[r2SCAN] amorphous 1:1:4 indium-gallium-zinc oxide, O atom (bonded to 2 Ga and 1 Zn; 2.90 Å from the defect) at an O vacancy holding one H (charge -1; as H on metal; the missing O was bonded to 1 In and 3 Zn; nearest metals Zn at 1.6 Å, Zn at 1.8 Å, In at 2.0 Å, Zn at 2.1 Å and Zn at 3.5 Å) (remark: not checked against measurements; a learned potential made the glass; it may ionize in a larger cell; metals trap two of the electrons, and in HSE06 such forms are almost never as stable as charge +1; without the cell's charged background, about 0.2 eV higher per unit of positive charge; with the core hole its sign may differ): initial-state O 1s binding-energy shift (relative to its element's mean in the defect-free film) = 0.06 eV, initial-state O 1s binding-energy shift (relative to the same atom without the defect) = -0.04 eV
[r2SCAN] low-density amorphous structure of InGaZnO4 at 5.53 grams per cubic centimetre, O atom (bonded to 1 Ga and 2 Zn; to 1 In, 1 Ga and 2 Zn without the defect; 2.74 Å from the defect) at an O vacancy (charge 0; the missing O was bonded to 1 Ga and 2 Zn; nearest metals Ga at 1.4 Å, Zn at 1.8 Å, Ga at 2.9 Å, Zn at 3.1 Å and Ga at 3.8 Å) (remark: not checked against measurements; a learned potential made the glass; with the core hole its sign may differ): initial-state O 1s binding-energy shift (relative to its element's mean in the defect-free film) = -0.26 eV, initial-state O 1s binding-energy shift (relative to the same atom without the defect) = -0.24 eV
[r2SCAN] amorphous 10:1:1 indium-gallium-zinc oxide, O atom (bonded to 3 In; 3.46 Å from the defect) at an O vacancy (charge +2; the missing O was bonded to 3 In; nearest metals In at 2.1 Å, In at 2.3 Å, In at 2.5 Å, In at 2.9 Å and In at 3.4 Å) (remark: not checked against measurements; a learned potential made the glass; without the cell's charged background, about 0.2 eV higher per unit of positive charge; with the core hole its sign may differ): initial-state O 1s binding-energy shift (relative to its element's mean in the defect-free film) = 0.07 eV, initial-state O 1s binding-energy shift (relative to the same atom without the defect) = 0.04 eV
[r2SCAN] amorphous 1:3:2 indium-gallium-zinc oxide, O atom (bonded to 2 Ga and 1 Zn; 2.49 Å from the defect) at an O vacancy holding one H (charge -1; as H on metal; the missing O was bonded to 2 Ga and 1 Zn; nearest metals Zn at 1.2 Å, Ga at 1.8 Å, Ga at 2.2 Å, Zn at 3.1 Å and Zn at 3.6 Å) (remark: not checked against measurements; a learned potential made the glass; metals trap two of the electrons, and in HSE06 such forms are almost never as stable as charge +1; includes a lasting rearrangement of the glass; without the cell's charged background, about 0.2 eV higher per unit of positive charge; with the core hole its sign may differ): initial-state O 1s binding-energy shift (relative to its element's mean in the defect-free film) = 0.26 eV, initial-state O 1s binding-energy shift (relative to the same atom without the defect) = 0.05 eV
[r2SCAN] amorphous In-Ga-O with In:Ga = 1:1, O atom (neighbours In at 2.17 Å (which has 6 O), In at 2.18 Å (6 O), In at 2.20 Å (5 O), In at 2.24 Å (4 O); 3.14 Å from the defect) at an O vacancy holding one H (charge -1; as H on metal; the missing O was bonded to 4 In; nearest metals In at 2.1 Å, In at 2.3 Å, In at 2.3 Å, In at 2.6 Å and Ga at 3.1 Å) (remark: not checked against measurements; a learned potential made the glass; it may ionize in a larger cell; metals trap two of the electrons, and in HSE06 such forms are almost never as stable as charge +1; without the cell's charged background, about 0.2 eV higher per unit of positive charge; with the core hole its sign may differ): initial-state O 1s binding-energy shift (relative to its element's mean in the defect-free film) = 0.30 eV, initial-state O 1s binding-energy shift (relative to the same atom without the defect) = 0.56 eV
[r2SCAN] amorphous Ga-Zn-O with Ga:Zn = 1:5, interstitial H (charge +1) (remark: not checked against measurements; a learned potential made the glass; without the cell's charged background, about 0.2 eV higher per unit of positive charge; with the core hole its sign may differ; some sites include a lasting rearrangement of the glass): initial-state O 1s binding-energy shift (averaged over the O other than a hydroxyl's within 4 Å of the defect, relative to the same atoms without it, mean over 8 sites) = 0.07 eV, initial-state O 1s binding-energy shift (averaged over the O other than a hydroxyl's within 4 Å of the defect, relative to the same atoms without it, lowest of 8 sites) = -0.10 eV, initial-state O 1s binding-energy shift (averaged over the O other than a hydroxyl's within 4 Å of the defect, relative to the same atoms without it, highest of 8 sites) = 0.17 eV
[r2SCAN] amorphous In-Ga-O with In:Ga = 3:1, O atom (bonded to 2 In and 1 Ga; 3.19 Å from the defect) (the lower in shift of 2 such) at an O vacancy (charge 0; the missing O was bonded to 3 In and 1 Ga; nearest metals In at 1.9 Å, In at 2.2 Å, In at 2.5 Å, Ga at 3.1 Å and Ga at 3.5 Å) (remark: not checked against measurements; a learned potential made the glass; it may ionize in a larger cell; includes a lasting rearrangement of the glass; with the core hole its sign may differ): initial-state O 1s binding-energy shift (relative to its element's mean in the defect-free film) = -0.23 eV, initial-state O 1s binding-energy shift (relative to the same atom without the defect) = -0.28 eV
[r2SCAN] amorphous 3:1:2 indium-gallium-zinc oxide, O atom (neighbours Zn at 1.97 Å (which has 4 O), Zn at 1.99 Å (5 O), Zn at 2.00 Å (4 O), Ga at 2.04 Å (5 O)), pristine, quenched model 2 (remark: not checked against measurements; a learned potential made the glass): initial-state O 1s binding-energy shift (relative to its element's mean in the defect-free film) = -0.68 eV
[r2SCAN] amorphous 5:1:6 indium-gallium-zinc oxide, O atom (bonded to 3 In; to 4 In without the defect; 2.79 Å from the defect) at interstitial H (charge +1; as a hydroxyl; nearest metals Zn at 2.6 Å, In at 2.7 Å, In at 2.7 Å, In at 2.9 Å and Zn at 2.9 Å) (remark: not checked against measurements; a learned potential made the glass; without the cell's charged background, about 0.2 eV higher per unit of positive charge; with the core hole its sign may differ): initial-state O 1s binding-energy shift (relative to its element's mean in the defect-free film) = -0.05 eV, initial-state O 1s binding-energy shift (relative to the same atom without the defect) = -0.04 eV
[r2SCAN] amorphous In-Ga-Zn oxide (In:Ga:Zn = 2:2:1), O atom (bonded to 1 In, 1 Ga and 1 Zn; 2.88 Å from the defect) at interstitial H (charge -1; as a hydroxyl; nearest metals Zn at 2.4 Å, Zn at 2.5 Å, In at 2.8 Å, In at 2.9 Å and In at 2.9 Å) (remark: not checked against measurements; a learned potential made the glass; metals trap two of the electrons, and in HSE06 such forms are almost never as stable as charge +1; includes a lasting rearrangement of the glass; without the cell's charged background, about 0.2 eV higher per unit of positive charge; with the core hole its sign may differ): initial-state O 1s binding-energy shift (relative to its element's mean in the defect-free film) = 0.27 eV, initial-state O 1s binding-energy shift (relative to the same atom without the defect) = -0.36 eV
[r2SCAN] amorphous In-Zn-O with In:Zn = 1:3, O atom (bonded to 1 In and 3 Zn; 2.56 Å from the defect) at interstitial H (charge +1; as a hydroxyl; nearest metals Zn at 2.2 Å, Zn at 2.3 Å, In at 2.7 Å, In at 2.8 Å and Zn at 2.9 Å) (remark: not checked against measurements; a learned potential made the glass; without the cell's charged background, about 0.2 eV higher per unit of positive charge; with the core hole its sign may differ): initial-state O 1s binding-energy shift (relative to its element's mean in the defect-free film) = 0.04 eV, initial-state O 1s binding-energy shift (relative to the same atom without the defect) = 0.06 eV
[r2SCAN] amorphous In-Zn oxide (In:Zn = 1:1), O atom (bonded to 3 In and 1 Zn; 3.06 Å from the defect) at an O vacancy (charge 0; the missing O was bonded to 2 In and 1 Zn; nearest metals In at 1.7 Å, Zn at 2.0 Å, In at 2.2 Å, In at 3.1 Å and Zn at 3.8 Å) (remark: not checked against measurements; a learned potential made the glass; with the core hole its sign may differ): initial-state O 1s binding-energy shift (relative to its element's mean in the defect-free film) = 0.04 eV, initial-state O 1s binding-energy shift (relative to the same atom without the defect) = 0.21 eV
[r2SCAN] amorphous In-Ga-O with In:Ga = 2:1, O atom (bonded to 1 In and 2 Ga; 3.33 Å from the defect) at interstitial H (charge -1; as a hydroxyl; nearest metals In at 2.4 Å, In at 2.6 Å, In at 2.7 Å, In at 2.8 Å and Ga at 3.1 Å) (remark: not checked against measurements; a learned potential made the glass; metals trap two of the electrons, and in HSE06 such forms are almost never as stable as charge +1; without the cell's charged background, about 0.2 eV higher per unit of positive charge; with the core hole its sign may differ): initial-state O 1s binding-energy shift (relative to its element's mean in the defect-free film) = -0.60 eV, initial-state O 1s binding-energy shift (relative to the same atom without the defect) = 0.14 eV
[r2SCAN] amorphous 2:1:1 indium-gallium-zinc oxide, O atom (bonded to 1 In, 1 Ga and 1 Zn; 3.16 Å from the defect) at interstitial H (charge -1; as H on metal; nearest metals In at 1.9 Å, In at 1.9 Å, In at 2.9 Å, Zn at 3.3 Å and Ga at 3.4 Å) (remark: not checked against measurements; a learned potential made the glass; usually not the lowest form at this charge; without the cell's charged background, about 0.2 eV higher per unit of positive charge; with the core hole its sign may differ): initial-state O 1s binding-energy shift (relative to its element's mean in the defect-free film) = -0.48 eV, initial-state O 1s binding-energy shift (relative to the same atom without the defect) = -0.01 eV
[r2SCAN] amorphous Ga-Zn-O with Ga:Zn = 5:1, O atom (bonded to 2 Ga and 2 Zn; 3.51 Å from the defect) at an O vacancy (charge +2; the missing O was bonded to 3 Ga; nearest metals Ga at 2.3 Å, Ga at 2.3 Å, Ga at 2.6 Å, Ga at 2.8 Å and Ga at 3.5 Å) (remark: not checked against measurements; a learned potential made the glass; without the cell's charged background, about 0.2 eV higher per unit of positive charge; with the core hole its sign may differ): initial-state O 1s binding-energy shift (relative to its element's mean in the defect-free film) = 0.31 eV, initial-state O 1s binding-energy shift (relative to the same atom without the defect) = -0.16 eV
[r2SCAN] amorphous 2:1:2 indium-gallium-zinc oxide, O atom (bonded to 1 In, 1 Ga and 1 Zn; 3.21 Å from the defect) at an O vacancy holding one H (charge -1; as H on metal; the missing O was bonded to 1 In, 1 Ga and 1 Zn; nearest metals Ga at 1.9 Å, Zn at 1.9 Å, In at 2.2 Å, In at 3.5 Å and Ga at 3.5 Å) (remark: not checked against measurements; a learned potential made the glass; it may ionize in a larger cell; metals trap two of the electrons, and in HSE06 such forms are almost never as stable as charge +1; without the cell's charged background, about 0.2 eV higher per unit of positive charge; with the core hole its sign may differ): initial-state O 1s binding-energy shift (relative to its element's mean in the defect-free film) = -0.25 eV, initial-state O 1s binding-energy shift (relative to the same atom without the defect) = 0.08 eV
[r2SCAN] amorphous 1:1:2 indium-gallium-zinc oxide, O atom (bonded to 1 In, 1 Ga and 2 Zn; 2.88 Å from the defect) at an O vacancy holding one H (charge +1; as H on metal; the missing O was bonded to 1 In, 1 Ga and 2 Zn; nearest metals Zn at 2.0 Å, Zn at 2.0 Å, In at 2.2 Å, Ga at 2.5 Å and Zn at 3.4 Å) (remark: not checked against measurements; a learned potential made the glass; without the cell's charged background, about 0.2 eV higher per unit of positive charge; with the core hole its sign may differ): initial-state O 1s binding-energy shift (relative to its element's mean in the defect-free film) = 0.98 eV, initial-state O 1s binding-energy shift (relative to the same atom without the defect) = 0.26 eV
[r2SCAN] amorphous 1:3:6 indium-gallium-zinc oxide, O atom (bonded to 2 In and 1 Zn; 3.52 Å from the defect) at interstitial H (charge -1; as H on metal; nearest metals Ga at 1.6 Å, Zn at 2.1 Å, In at 2.7 Å, Zn at 3.2 Å and Ga at 3.3 Å) (remark: not checked against measurements; a learned potential made the glass; usually not the lowest form at this charge; includes a lasting rearrangement of the glass; without the cell's charged background, about 0.2 eV higher per unit of positive charge; with the core hole its sign may differ): initial-state O 1s binding-energy shift (relative to its element's mean in the defect-free film) = -0.54 eV, initial-state O 1s binding-energy shift (relative to the same atom without the defect) = -0.33 eV
[r2SCAN] amorphous 1:2:1 indium-gallium-zinc oxide, O atom (bonded to 3 In and 1 Ga; to 2 In and 1 Ga without the defect; 2.58 Å from the defect) at interstitial H (charge -1; as H on metal; nearest metals In at 1.8 Å, In at 2.6 Å, In at 3.2 Å, In at 3.4 Å and Ga at 3.4 Å) (remark: not checked against measurements; a learned potential made the glass; usually not the lowest form at this charge; without the cell's charged background, about 0.2 eV higher per unit of positive charge; with the core hole its sign may differ): initial-state O 1s binding-energy shift (relative to its element's mean in the defect-free film) = 0.21 eV, initial-state O 1s binding-energy shift (relative to the same atom without the defect) = -0.19 eV
[r2SCAN] amorphous Ga-Zn-O with Ga:Zn = 2:1, O atom (bonded to 3 Ga; 3.14 Å from the defect) at interstitial H (charge -1; as H on metal; nearest metals Ga at 1.6 Å, Zn at 1.8 Å, Ga at 2.9 Å, Ga at 3.2 Å and Zn at 3.2 Å) (remark: not checked against measurements; a learned potential made the glass; usually not the lowest form at this charge; includes a lasting rearrangement of the glass; without the cell's charged background, about 0.2 eV higher per unit of positive charge; with the core hole its sign may differ): initial-state O 1s binding-energy shift (relative to its element's mean in the defect-free film) = 0.85 eV, initial-state O 1s binding-energy shift (relative to the same atom without the defect) = -0.05 eV
[r2SCAN] non-crystalline Ga2O3, O atom (bonded to 3 Ga; 3.57 Å from the defect) at interstitial H (charge -1; as a hydroxyl; nearest metals Ga at 2.0 Å, Ga at 2.5 Å, Ga at 2.5 Å, Ga at 3.1 Å and Ga at 3.7 Å) (remark: not checked against measurements; a learned potential made the glass; metals trap two of the electrons, and in HSE06 such forms are almost never as stable as charge +1; without the cell's charged background, about 0.2 eV higher per unit of positive charge; with the core hole its sign may differ): initial-state O 1s binding-energy shift (relative to its element's mean in the defect-free film) = -0.32 eV, initial-state O 1s binding-energy shift (relative to the same atom without the defect) = -0.62 eV
[r2SCAN] amorphous In-Ga-Zn oxide (In:Ga:Zn = 4:1:1), O atom (bonded to 2 In and 1 Ga; 3.12 Å from the defect) at interstitial H (charge -1; as a hydroxyl; nearest metals Zn at 2.3 Å, Ga at 2.5 Å, In at 2.5 Å, Zn at 2.7 Å and Ga at 2.8 Å) (remark: not checked against measurements; a learned potential made the glass; it may ionize in a larger cell; metals trap two of the electrons, and in HSE06 such forms are almost never as stable as charge +1; without the cell's charged background, about 0.2 eV higher per unit of positive charge; with the core hole its sign may differ): initial-state O 1s binding-energy shift (relative to its element's mean in the defect-free film) = 0.19 eV, initial-state O 1s binding-energy shift (relative to the same atom without the defect) = 0.01 eV
[r2SCAN] amorphous 3:1:1 indium-gallium-zinc oxide, O atom (bonded to 2 In, 1 Ga and 1 Zn; 3.55 Å from the defect) at an O vacancy holding one H (charge +1; as H on metal; the missing O was bonded to 3 In; nearest metals In at 2.1 Å, In at 2.1 Å, In at 2.1 Å, Ga at 3.5 Å and In at 3.8 Å) (remark: not checked against measurements; a learned potential made the glass; without the cell's charged background, about 0.2 eV higher per unit of positive charge; with the core hole its sign may differ): initial-state O 1s binding-energy shift (relative to its element's mean in the defect-free film) = -0.42 eV, initial-state O 1s binding-energy shift (relative to the same atom without the defect) = 0.02 eV
[r2SCAN] amorphous 4:2:3 indium-gallium-zinc oxide, O atom (bonded to 1 In and 3 Zn; 3.72 Å from the defect) at an O vacancy holding one H (charge +1; as H on metal; the missing O was bonded to 1 In, 1 Ga and 1 Zn; nearest metals Ga at 1.9 Å, Zn at 2.3 Å, In at 2.6 Å, Zn at 3.0 Å and In at 3.5 Å) (remark: not checked against measurements; a learned potential made the glass; without the cell's charged background, about 0.2 eV higher per unit of positive charge; with the core hole its sign may differ): initial-state O 1s binding-energy shift (relative to its element's mean in the defect-free film) = 0.06 eV, initial-state O 1s binding-energy shift (relative to the same atom without the defect) = 0.09 eV
[r2SCAN] amorphous In-Zn-O with In:Zn = 1:5, O atom (bonded to 1 In and 3 Zn; 2.42 Å from the defect) at interstitial H (charge -1; as H on metal; nearest metals Zn at 1.6 Å, Zn at 1.7 Å, Zn at 2.7 Å, Zn at 2.8 Å and In at 2.8 Å) (remark: not checked against measurements; a learned potential made the glass; usually not the lowest form at this charge; without the cell's charged background, about 0.2 eV higher per unit of positive charge; with the core hole its sign may differ): initial-state O 1s binding-energy shift (relative to its element's mean in the defect-free film) = 0.32 eV, initial-state O 1s binding-energy shift (relative to the same atom without the defect) = -0.47 eV
[r2SCAN] amorphous 2:1:3 indium-gallium-zinc oxide, O atom (bonded to 1 In, 1 Ga and 1 Zn; 3.37 Å from the defect) at an O vacancy (charge +2; the missing O was bonded to 2 In, 1 Ga and 1 Zn; nearest metals In at 2.4 Å, In at 2.5 Å, Zn at 2.6 Å, Ga at 2.8 Å and Zn at 2.9 Å) (remark: not checked against measurements; a learned potential made the glass; without the cell's charged background, about 0.2 eV higher per unit of positive charge; with the core hole its sign may differ): initial-state O 1s binding-energy shift (relative to its element's mean in the defect-free film) = -0.15 eV, initial-state O 1s binding-energy shift (relative to the same atom without the defect) = 0.17 eV